Calculated properties

## CaH2O2, two-dimensional crystal
DFT-PBEsol results
electron affinity: 1.12 eV

## zirconium nitride bromide, two-dimensional crystal, strained -2% along both in-plane axes
TPSS results
electron affinity: 4.43 eV

## Pt2SnSe6, two-dimensional crystal
DFT-HSE06 results
electron affinity: 4.27 eV

## ZrHfP2I2, two-dimensional crystal
HSE06@PBE results
remark: doubtful
electron affinity: 4.27 eV

## PbBrI, two-dimensional crystal
DFT-PBEsol results
remark: doubtful
electron affinity: 4.12 eV

## titanium disulfide, two-dimensional crystal, in the SnS2 lattice
DFT-HSE06 results
electron affinity: 5.36 eV

## GeSe, sheet
WC results
electron affinity: 3.49 eV

## W2Se3Te, sheet, +1.6% biaxial strain in its plane
DFT-HSE06 results
remark: doubtful
electron affinity: 3.49 eV

## MoWTe4, two-dimensional crystal
PBE0@PBE results
electron affinity: 3.07 eV

## zirconium disulfide, two-dimensional crystal, uniaxially strained by -0.75% along a shortest lattice vector
WC results
electron affinity: 5.37 eV

## Sn2GeMgO4, two-dimensional crystal
revPBE results
remark: doubtful
electron affinity: 1.92 eV

## ZrSeTe, two-dimensional crystal
r²SCAN+D3(BJ)-ATM results
electron affinity: 4.90 eV

## SnO, sheet
DFT-PBEsol results
electron affinity: 2.52 eV

## ZrHfSiGeTe8, two-dimensional crystal
DFT-r2SCAN results
remark: doubtful
electron affinity: 3.98 eV

## HfZrS4, sheet
SCAN results
electron affinity: 5.23 eV

## germanium monosulfide, two-dimensional crystal
DFT-PBEsol results
electron affinity: 3.31 eV

## platinum diselenide, two-dimensional crystal, uniaxial strain of -2.4% in the sheet plane, transverse to the shortest primitive vector
DFT-HSE06 results
electron affinity: 4.15 eV

## Ga2SeS, two-dimensional crystal
HSE06@PBE results
remark: doubtful
electron affinity: 3.50 eV

## AsSb3Se3Te3, two-dimensional crystal
DFT-r2SCAN results
remark: doubtful
electron affinity: 4.68 eV

## ZrSnS2Se2, sheet, +1% biaxial strain in its plane
DFT-r2SCAN results
electron affinity: 6.21 eV

## W2Se3S, two-dimensional crystal, uniaxially strained by +2% along a shortest lattice vector
WC results
electron affinity: 3.90 eV

## HgSbSeS2, two-dimensional crystal
DFT-PBE results
electron affinity: 4.75 eV

## GaInS2, two-dimensional crystal, in the InGaSe2 lattice
DFT-PBE results
remark: doubtful
electron affinity: 5.10 eV

## gallium selenide, two-dimensional crystal, in the GaTe lattice
DFT-PBEsol results
electron affinity: 4.46 eV